DFT results

According to r2SCAN+rVV10, a Mo atom (in ClMoO2; bonded to 2 O and Cl, and to N of the surface) of the adsorbed product of the step N-H* + MoO2Cl2 → N-MoO2Cl* + HCl on θ-TaN(0001), with a full layer of NH in the places of the next N (coverage 1.12 per nm²) (remark: an idealized termination; the program warned about the relaxation's electronic state; the product may have lower forms) has a d(Mo–O) of 1.71 Å, a d(Mo–Cl) of 2.32 Å, a d(Mo–N_surf) of 1.87 Å and a perpendicular height above the outermost heavy atom of the adsorbate-free substrate of 1.9 Å.

According to r2SCAN+rVV10, a surface Mo atom (bonded to O and 10 Mo, and to Cl of the adsorbate; 1.1 Å below the adsorbate-free surface's top heavy atom; one of 3 alike) beside intact adsorbed WCl5 on Mo(110)-(2×1) with 0.5 ML of O in threefold hollow sites (coverage 0.89 per nm²) (remark: partly dissociated, with a bond stretched by over 18%; at best metastable, as a reacted form is lower) has a d(Mo–O) of 2.07 Å, a smallest bonded Mo–Mo distance of 2.61 Å, an upper end of the Mo–Mo bond-length range of 3.18 Å and a surface–adsorbate Mo–Cl bond length of 2.57 Å.